formula & space group & system & method & result \\
\hline
C$_7$H$_5$NO$_5$ & P$\bar{1}$ & +1.5% biaxial strain in the (001) plane & N12 & computed minimum direct band gap 2.558 eV \\
wolframite-type indium orthotantalate & - & -2% biaxial strain in the (010) plane & DD-RSH-CAM & computed minimum direct band gap 6.595 eV; median optical transition energy 11.28 eV \\